Computed values

formula	system	theory	remark	energy relative to the wurtzite film [meV per formula unit]
(Zn, Zr) co-doped layered hexagonal AlN with 8.33% Zn and 8.33% Zr on the cation sites, layers held flat	clamped to the wurtzite phase's (0001) plane at -3% biaxial strain, one quasi-random Al40Zn4Zr4N48 cell	GGA-PBEsol	not checked against measurements	546.8
layered hexagonal (held flat) AlN with Zn on 16.7% of the cation sites and Hf on 16.7% of the cation sites	clamped to the wurtzite phase's (0001) plane at -1% biaxial strain, one quasi-random Al32Zn8Hf8N48 cell	DFT-LDA	not checked against measurements	358.1
(Zn, Hf) co-doped layered hexagonal AlN with 8.33% Zn and 8.33% Hf on the cation sites, layers held flat	clamped to the wurtzite phase's (0001) plane at +2% biaxial strain, one quasi-random Al40Zn4Hf4N48 cell	HSE06 on r2SCAN+rVV10 geometries	not checked against measurements	230.4
(Mg, Zr) co-doped layered hexagonal AlN with 8.33% Mg and 8.33% Zr on the cation sites, layers held flat	clamped to the wurtzite phase's (0001) plane at 0% biaxial strain, one quasi-random Al40Mg4Zr4N48 cell	HSE06 on r2SCAN+rVV10 geometries	not checked against measurements	317.5
layered hexagonal (held flat) AlN with Y on 8.33% of the cation sites	clamped to the wurtzite phase's (0001) plane at -2% biaxial strain, one quasi-random Al44Y4N48 cell	r2SCAN+rVV10	not checked against measurements	567.6
layered hexagonal (held flat) ZnO with Ca on 8.33% of the cation sites	clamped to the wurtzite phase's (0001) plane at -2% biaxial strain, one quasi-random Zn44Ca4O48 cell	GGA-PBEsol	not checked against measurements	293.2
(Mg, Zr) co-doped layered hexagonal AlN with 16.7% Mg and 16.7% Zr on the cation sites, layers held flat	clamped to the wurtzite phase's (0001) plane at -3% biaxial strain, one quasi-random Al32Mg8Zr8N48 cell	r2SCAN+rVV10	not checked against measurements	476.1
layered hexagonal (held flat) GaN with Zn on 16.7% of the cation sites and Ti on 16.7% of the cation sites	clamped to the wurtzite phase's (0001) plane at +2% biaxial strain, one quasi-random Ga32Zn8Ti8N48 cell	r2SCAN+rVV10	not checked against measurements	311.2
vacancy-compensated Zr-doped AlN in the layered hexagonal phase, kept flat, with 6.25% Zr and 2.08% vacancies per cation site	clamped to the wurtzite phase's (0001) plane at +1% biaxial strain, one quasi-random Al44Zr3N48 cell	GGA-PBEsol	not checked against measurements	226.8
(Zn, Ti) co-doped layered hexagonal AlN with 16.7% Zn and 16.7% Ti on the cation sites, layers held flat	clamped to the wurtzite phase's (0001) plane at -1% biaxial strain, one quasi-random Al32Zn8Ti8N48 cell	r²SCAN	not checked against measurements	405.8
layered hexagonal (held flat) Al0.75Sc0.25N with O on 6.25% of the anion sites and compensating vacancies on 2.08% of the cation sites	clamped to the wurtzite phase's (0001) plane at +1% biaxial strain, one quasi-random Al35Sc12N45O3 cell	GGA-PBEsol	not checked against measurements	180.9
layered hexagonal (held flat) ZnO with Cd on 25% of the cation sites	clamped to the wurtzite phase's (0001) plane at +3% biaxial strain, one quasi-random Zn36Cd12O48 cell	DFT-LDA	not checked against measurements	112.6
GaN, layered hexagonal, buckling suppressed by constraint, In dopant on 16.7% of cation sites	clamped to the wurtzite phase's (0001) plane at +3% biaxial strain, one quasi-random Ga40In8N48 cell	HSE06 on r2SCAN+rVV10 geometries	not checked against measurements	421.7